Calculated properties

Compound, System, Theory, Remark, Result
"hydroxylated monoclinic HfO2(-111), with 2.3 terminal OH and 2.3 bridging OH per nm²", "C atom (in C9H17HfN2O3; bonded to 3 H and N; one of 4 alike) of the adsorbed product of the step O-Hf(C5H5)(NMe2)2* + O3 → O-Hf(NMe2)2(C5H5O3)* (earlier: HfCp(NMe2)3 binds at O-H and loses NMe2 as HNMe2), coverage 0.76 per nm²", PBEsol ΔSCF on r²SCAN+rVV10 geometries, "its lab check passed, but had no case like this; the product may have lower forms", "E_B(C 1s) (adsorbate-free surface E_vac = 0, calibrated to one experimental line) 290.01 eV"
(101)-oriented α-cristobalite SiO2 with a single-silanol surface concentration of 4.9 × 10¹⁴ cm⁻², "C atom (in C9H23HfN3; bonded to 2 H, N and C; one of 2 alike) of the adsorbed product of the step O-Hf(NEtMe)3* + H → O-Hf(NEtMe)2(NMeCHMe)* + H2 (earlier: Hf(NEtMe)4 binds at O-H and loses NEtMe as HNEtMe), coverage = 0.61/nm2", PBEsol ΔSCF on r²SCAN+rVV10 geometries, "its lab check passed, but had no case like this; the product may have lower forms", "E_B(C 1s) (adsorbate-free surface E_vac = 0, calibrated to one experimental line) 290.49 eV"
F/a-Al2O3 at 7.2 F atoms nm⁻², "C atom (bonded to 3 H and In; one of 2 alike) of intact adsorbed InMe3, coverage = 0.90/nm2", r²SCAN ΔSCF on r²SCAN+rVV10 geometries, "its lab check passed, but had no case like this; one small patch, and a learned potential made the glass; the surface is metastable, as it has a lower form; at best metastable, as a reacted form is lower; a bond of the surface opens", "E_B(C 1s) (adsorbate-free surface E_vac = 0, calibrated to one experimental line) 290.66 eV"
"Si(100)-(2×1) with every dimer capped by one OH and one H, the OH groups aligned on one side of the row", "C atom (in CH4O2S, which has no bond to the surface; bonded to 3 H and S) of reacted MeSO3H (split into CH4O2S (with no bond to the surface) and O (on Si)), coverage = 0.85/nm2", PBEsol ΔSCF on r²SCAN+rVV10 geometries, "its lab check passed, but had no case like this; other products may be lower", "E_B(C 1s) (adsorbate-free surface E_vac = 0, calibrated to one experimental line) 289.59 eV"
bare Mo(110), "C atom (in CH3; bonded to 3 H, and to 3 Mo of the surface) of reacted AlMe2(OiPr) (split into C4H10AlO (on Mo) and CH3 (on Mo)), coverage 0.89 per nm²", r²SCAN ΔSCF on r²SCAN+rVV10 geometries, "its lab check passed, but had no case like this; other products may be lower", BE(C 1s) relative to the Fermi edge with single-line experimental calibration 284.26 eV
"O-precovered Ru(0001) (0.25 ML, hcp sites, 2×2)", "C atom (in C4H10Ga; bonded to 2 H, C and Ga; one of 2 alike) of reacted GaEt3 (split into C4H10Ga (on Ru) and C2H5 (on Ru)), coverage = 0.99/nm2", PBEsol ΔSCF on r²SCAN+rVV10 geometries, "its lab check passed, but had no case like this; other products may be lower", BE(C 1s) relative to the Fermi edge with single-line experimental calibration 283.39 eV
bare CoSi2(111) slab whose topmost trilayer is Si–Co–Si, "C atom (bonded to 3 H and N; one of 2 alike) of intact adsorbed HNMe2, coverage = 0.91/nm2", PBEsol ΔSCF on r²SCAN+rVV10 geometries, "its lab check passed, but had no case like this", BE(C 1s) relative to the Fermi edge with single-line experimental calibration 285.95 eV
"bare, unpassivated (100) TiN", "C atom (bonded to H and 2 C; one of 2 alike) of intact adsorbed CoCp(CO)2, coverage = 0.86/nm2", PBEsol ΔSCF on r²SCAN+rVV10 geometries, "its lab check passed, but had no case like this; partly dissociated, with a bond stretched by over 18%", BE(C 1s) relative to the Fermi edge with single-line experimental calibration 283.94 eV
bare Cu(111) surface, "C atom (bonded to 2 H and C, and to Cu of the surface; one of 2 alike) of intact adsorbed C2H4, coverage = 1.14/nm2", r²SCAN ΔSCF on r²SCAN+rVV10 geometries, -, BE(C 1s) relative to the Fermi edge with single-line experimental calibration 284.00 eV
amorphous InGaZnO4 surface with OH at an areal density of 6.9 nm⁻², "C atom (bonded to 3 H and N; one of 6 alike) of intact adsorbed HfCp(NMe2)3, coverage = 0.86/nm2", HSE06 ΔSCF on r²SCAN+rVV10 geometries, "its lab check passed, but had no case like this; one small patch, and a learned potential made the glass; the surface is metastable, as it has a lower form", "E_B(C 1s) (adsorbate-free surface E_vac = 0, calibrated to one experimental line) 290.43 eV"
"Si3N4(0001) (β phase, NH2: 6.0 nm⁻², NH: 6.0 nm⁻²)", "C atom (in C10H24N3W; bonded to 3 H and C; one of 6 alike) of the adsorbed product of the step N-H* + W(NtBu)2(NMe2)2 → N-W(NtBu)2(NMe2)* + HNMe2, coverage = 0.67/nm2", HSE06 ΔSCF on r²SCAN+rVV10 geometries, "its lab check passed, but had no case like this; the product may have lower forms", "E_B(C 1s) (adsorbate-free surface E_vac = 0, calibrated to one experimental line) 289.06 eV"
bare Ir(111), "C atom (bonded to 3 H and Ga; C-Ga 2.00 Å) of intact adsorbed GaMe3, coverage 0.98 per nm²", PBEsol ΔSCF on r²SCAN+rVV10 geometries, "its lab check passed, but had no case like this; at best metastable, as a reacted form is lower", BE(C 1s) relative to the Fermi edge with single-line experimental calibration 283.21 eV
"bare, unpassivated (10-10) AlN", "C atom (bonded to H and 2 C, and to Al of the surface) of intact adsorbed MgCp2, coverage = 1.08/nm2", HSE06 ΔSCF on r²SCAN+rVV10 geometries, "its lab check passed, but had no case like this; partly dissociated, with a bond stretched by over 18%", "E_B(C 1s) (adsorbate-free surface E_vac = 0, calibrated to one experimental line) 289.67 eV"
"bare, unpassivated (110) RuAl", "C atom (bonded to 2 O and C, and to Ru of the surface) of intact adsorbed acetic acid, coverage = 1.00/nm2", PBEsol ΔSCF on r²SCAN+rVV10 geometries, "its lab check passed, but had no case like this", BE(C 1s) relative to the Fermi edge with single-line experimental calibration 286.97 eV
clean (001)-oriented C54 TiSi2 surface, "C atom (in C8H21N2Si; bonded to 3 H and C; one of 6 alike) of reacted SiH2(NHtBu)2 (split into C8H21N2Si (on Si and Ti) and H (on Si)), coverage = 0.64/nm2", RPBE ΔSCF on r²SCAN+rVV10 geometries, "its lab check passed, but had no case like this; the thin slab distorts; the surface is metastable, as it has a lower form; other products may be lower; the hole is probably overscreened in this small cell", BE(C 1s) relative to the Fermi edge with single-line experimental calibration 285.29 eV